First-principles data

| formula | space group | theory | result |
|---|---|---|---|
| Cs2SnPo3 | C2/m | r2SCAN+rVV10 | electrons per atom (filled shells, Cs 5p) 6.0; band centre from the valence band top (filled shells, Cs 5p) -8.70 eV; electrons per atom (filled shells, Sn 5s) 1.4; band centre from the valence band top (filled shells, Sn 5s) -7.32 eV; electrons per atom (filled shells, Sn 5p) 2.3; band centre from the valence band top (filled shells, Sn 5p) -3.50 eV |
| Co$_{2}$MgKCl$_{8}$ | P$\bar{1}$ | r2SCAN+U+rVV10 | electrons per atom (filled shells, K 3p) 6.0; band centre from the valence band top (filled shells, K 3p) -12.09 eV; electrons per atom (filled shells, Co 3d) 7.1; band centre from the valence band top (filled shells, Co 3d) -3.49 eV; electrons per atom (filled shells, Cl 3p) 5.6; band centre from the valence band top (filled shells, Cl 3p) -1.94 eV |
| EuMgH4 | Cmc21 | r2SCAN | electrons per atom (filled shells, Eu 5d) 1.6; band centre from the valence band top (filled shells, Eu 5d) -4.70 eV; electrons per atom (filled shells, Eu 4f) 6.9; band centre from the valence band top (filled shells, Eu 4f) -0.32 eV; electrons per atom (filled shells, H 1s) 1.4; band centre from the valence band top (filled shells, H 1s) -4.85 eV |
| Y2CuAuAl6 | P4mm | r2SCAN | electrons per atom (filled shells, Al 3p) 2.3; band centre from the Fermi level (filled shells, Al 3p) -3.38 eV |
| C$_{13}$H$_{11}$N$_{3}$O$_{5}$ | P2$_{1}$ | r2SCAN+rVV10 | electrons per atom (filled shells, C 2p) 2.6; band centre from the valence band top (filled shells, C 2p) -4.93 eV; electrons per atom (filled shells, H 1s) 0.6; band centre from the valence band top (filled shells, H 1s) -5.51 eV; electrons per atom (filled shells, O 2p) 4.4; band centre from the valence band top (filled shells, O 2p) -4.13 eV |
| Zr5Ru4Pd | P4/mmm | r2SCAN | electrons per atom (filled shells, Zr 4d) 2.9; band centre from the Fermi level (filled shells, Zr 4d) -2.84 eV; electrons per atom (filled shells, Ru 4d) 7.4; band centre from the Fermi level (filled shells, Ru 4d) -2.76 eV; electrons per atom (filled shells, Pd 4d) 9.2; band centre from the Fermi level (filled shells, Pd 4d) -3.65 eV |
| PtMn$_{3}$Te$_{8}$ | R$\bar{3}$m | r2SCAN+rVV10 | electrons per atom (filled shells, Te 5p) 4.3; band centre from the Fermi level (filled shells, Te 5p) -2.99 eV |
| Tl2PuTe3 | C2/m | r2SCAN+rVV10 | electrons per atom (filled shells, Tl 6s) 1.9; band centre from the Fermi level (filled shells, Tl 6s) -4.55 eV; electrons per atom (filled shells, Tl 6p) 1.1; electrons per atom (filled shells, Pu 6d) 2.3; electrons per atom (filled shells, Pu 5f) 5.2; band centre from the Fermi level (filled shells, Pu 5f) -1.33 eV |
| PtTa$_{2}$Te$_{7}$ | C2/m | r2SCAN+rVV10 | electrons per atom (filled shells, Pt 5d) 8.8; band centre from the Fermi level (filled shells, Pt 5d) -4.33 eV; electrons per atom (filled shells, Ta 5d) 4.0; band centre from the Fermi level (filled shells, Ta 5d) -3.03 eV; electrons per atom (filled shells, Te 5s) 1.8; band centre from the Fermi level (filled shells, Te 5s) -11.64 eV |
| NaTmS$_{2}$O$_{8}$ | P2$_{1}$/m | r2SCAN | electrons per atom (filled shells, Tm 5d) 1.2; band centre from the valence band top (filled shells, Tm 5d) -4.20 eV; electrons per atom (filled shells, S 3p) 1.2; band centre from the valence band top (filled shells, S 3p) -6.27 eV; electrons per atom (filled shells, O 2p) 4.9; band centre from the valence band top (filled shells, O 2p) -2.95 eV |
| K$_{3}$TeCl | P2$_{1}$/m | r2SCAN+rVV10 | electrons per atom (filled shells, K 3p) 6.0; band centre from the valence band top (filled shells, K 3p) -14.03 eV; electrons per atom (filled shells, Te 5s) 1.8; band centre from the valence band top (filled shells, Te 5s) -9.11 eV; electrons per atom (filled shells, Te 5p) 5.4; band centre from the valence band top (filled shells, Te 5p) -0.70 eV |
| InK$_{2}$Sb | Pbcm | r2SCAN+rVV10 | electrons per atom (filled shells, K 3p) 6.0; band centre from the Fermi level (filled shells, K 3p) -14.89 eV; electrons per atom (filled shells, In 5s) 1.2; band centre from the Fermi level (filled shells, In 5s) -5.18 eV; electrons per atom (filled shells, In 5p) 2.1; electrons per atom (filled shells, Sb 5s) 1.7 |
| In$_{5}$Se | P4/mmm | r2SCAN | electrons per atom (filled shells, In 5s) 1.4; band centre from the Fermi level (filled shells, In 5s) -4.29 eV; electrons per atom (filled shells, In 5p) 1.6; band centre from the Fermi level (filled shells, In 5p) -3.69 eV; electrons per atom (filled shells, Se 4p) 4.4; band centre from the Fermi level (filled shells, Se 4p) -3.08 eV |
| FeLiP$_{3}$O$_{9}$ | P2$_{1}$2$_{1}$2$_{1}$ | r2SCAN+U | electrons per atom (filled shells, Fe 3d) 6.1; band centre from the valence band top (filled shells, Fe 3d) -3.26 eV; electrons per atom (filled shells, P 3p) 1.0; band centre from the valence band top (filled shells, P 3p) -7.49 eV; electrons per atom (filled shells, O 2p) 4.9; band centre from the valence band top (filled shells, O 2p) -5.13 eV |
| U$_{2}$PaK$_{3}$As$_{6}$ | C2/m | r2SCAN+rVV10 | electrons per atom (filled shells, U 5f) 2.8; band centre from the valence band top (filled shells, U 5f) -0.48 eV; electrons per atom (filled shells, As 4s) 1.5; band centre from the valence band top (filled shells, As 4s) -9.31 eV; electrons per atom (filled shells, As 4p) 3.7; band centre from the valence band top (filled shells, As 4p) -1.32 eV |
| Ga$_{2}$CaSr | Cmcm | r2SCAN | electrons per atom (filled shells, Ga 4s) 1.4; band centre from the Fermi level (filled shells, Ga 4s) -5.80 eV; electrons per atom (filled shells, Ga 4p) 2.9; band centre from the Fermi level (filled shells, Ga 4p) -1.48 eV |
| Rh$_{5}$Zr$_{2}$Sc | Pbam | r2SCAN | electrons per atom (filled shells, Sc 3d) 1.7; band centre from the Fermi level (filled shells, Sc 3d) -2.52 eV; electrons per atom (filled shells, Zr 4d) 2.9; band centre from the Fermi level (filled shells, Zr 4d) -2.90 eV; electrons per atom (filled shells, Rh 4d) 8.3; band centre from the Fermi level (filled shells, Rh 4d) -2.58 eV |
| C30H15IN9 | P1 | r2SCAN+rVV10 | electrons per atom (filled shells, I 5p) 4.8; band centre from the valence band top (filled shells, I 5p) -2.25 eV |
| Ti$_{2}$Y$_{2}$O$_{7}$ | C2/m | r2SCAN | electrons per atom (filled shells, Y 4d) 1.1; band centre from the valence band top (filled shells, Y 4d) -2.31 eV; electrons per atom (filled shells, Ti 3d) 2.0; band centre from the valence band top (filled shells, Ti 3d) -2.48 eV; electrons per atom (filled shells, O 2p) 4.9; band centre from the valence band top (filled shells, O 2p) -1.74 eV |
| InAg$_{2}$Ba$_{5}$ | I4/mcm | r2SCAN | electrons per atom (filled shells, Ba 5p) 6.0; band centre from the Fermi level (filled shells, Ba 5p) -14.58 eV; electrons per atom (filled shells, Ag 4d) 9.9; band centre from the Fermi level (filled shells, Ag 4d) -5.00 eV; electrons per atom (filled shells, In 5s) 1.7; band centre from the Fermi level (filled shells, In 5s) -4.95 eV |
| Zn$_{5}$Ba$_{2}$Ge | Cmcm | r2SCAN | electrons per atom (filled shells, Ge 4p) 4.1; band centre from the Fermi level (filled shells, Ge 4p) -1.65 eV |
| C16H14N2O4Pb | C2/c | r2SCAN+rVV10 | electrons per atom (filled shells, Pb 6p) 1.0; band centre from the valence band top (filled shells, Pb 6p) -3.17 eV; electrons per atom (filled shells, C 2p) 2.6; band centre from the valence band top (filled shells, C 2p) -5.39 eV; electrons per atom (filled shells, O 2p) 4.7; band centre from the valence band top (filled shells, O 2p) -3.10 eV |
| GaInAu$_{2}$Sr | P4/nmm | r2SCAN | electrons per atom (filled shells, Ga 4s) 1.4; band centre from the Fermi level (filled shells, Ga 4s) -6.24 eV; electrons per atom (filled shells, Ga 4p) 2.4; band centre from the Fermi level (filled shells, Ga 4p) -2.97 eV |
| ScAuBa$_{2}$O$_{6}$ | R$\bar{3}$m | r2SCAN | electrons per atom (filled shells, Ba 5p) 5.9; band centre from the valence band top (filled shells, Ba 5p) -10.59 eV; electrons per atom (filled shells, Au 5d) 8.1; band centre from the valence band top (filled shells, Au 5d) -5.49 eV; electrons per atom (filled shells, Sc 3d) 1.3; band centre from the valence band top (filled shells, Sc 3d) -2.43 eV |